First-principles data

crystal & symmetry & functional & result \\
\hline
Tl$_{2}$Ba$_{2}$Pb$_{2}$Mg$_{3}$Ge$_{4}$S$_{16}$ & I$\bar{4}$2d & hybrid DFT (HSE06) & calculated minimum direct energy gap 3.21 eV; theoretical density 4.39 g cm⁻³; decomposition energy ΔE$_{d}$ (compound minus competing phases) 17 meV/atom \\
NaSrCaGeN$_{3}$ & C2/m & hybrid DFT (HSE06) & calculated minimum direct energy gap 3.09 eV \\